Mg/β-Si3N4(0001) (single adatom, clean surface), unreacted with the surface / r2SCAN+rVV10 (remark: this method missed its lab check; the intact adatom is only metastable; the surface is metastable, as it has a lower form) / E_bind vs. free atom (> 0 if bound) 3.62 eV
Sn adatom (single, isolated) on monolayer h-BN, unreacted with the surface / DFT-PBEsol (remark: the same calculation in r2SCAN+rVV10 missed its lab check; the program warned about an electronic state) / E_bind vs. free atom (> 0 if bound) 0.49 eV
Ti_1 on Pt(111), unreacted with the surface / RPBE (remark: the same calculation in r2SCAN+rVV10 missed its lab check) / E_bind vs. free atom (> 0 if bound) 6.32 eV
isolated Re adatom on hydroxylated α-Al2O3(0001) with 15.3 bridging OH per nm², unreacted with the surface / rev-vdW-DF2 (remark: the same calculation in r2SCAN+rVV10 missed its lab check) / E_bind vs. free atom (> 0 if bound) 0.60 eV